HfSn2GeAs4 (No. 8) | WC (remark: doubtful: it includes the strain energy of another functional's geometry) | formation energy: 0.0 eV/atom
Mn2La2O3S2 (No. 139) | DFT-LDA | mean electron effective mass: 0.76 m_e
VTaGe (No. 129) | r²SCAN+rVV10 | density of states within about 0.2 eV of the Fermi level: 0.552 states/eV per atom
Sn4AuPd (No. 123) | MACE-MPA-0 (machine-learned potential) | volume: 25 Å³/atom
InZnAgHf (No. 99) | r2SCAN meta-GGA | density: 10.46 g/cm³ | mean distance to the nearest neighbour: 2.823 Å | lattice constant a: 3.097 Å | lattice constant c: 7.720 Å | mean distance from the Hf site to its 13 nearest neighbours: 3.059 Å
Cu4Ni (No. 87), biaxial ε∥ = -2.4%, (001) plane | EAM (force field) | lowest optical phonon at the zone centre (negative if imaginary): 163.6 cm⁻¹
InNi2PdCo (No. 156) | DFT-LDA | density of states within about 0.2 eV of the Fermi level: 1.367 states/eV per atom | spin polarisation near the Fermi level: -71.08 % | largest spin moment on one atom: 1.755 μB
VIrSb (F-43m), at 2.5 GPa | r2SCAN meta-GGA | volume: 18 Å³/atom
Ru2Si (No. 189) | PBEsol+SOC | density of states within about 0.2 eV of the Fermi level: 0.779 states/eV per atom
MoGeO2 (No. 166), uniaxial [11-20] strain of -2% | rMS-RPBEl | mean Fermi velocity: 6.238 10⁵ m/s
AuCaAs (No. 36) | rev-vdW-DF2 | volume: 22 Å³/atom
Bi2In2S5 (No. 164) | r²SCAN+D4 | formation energy: -0.5 eV/atom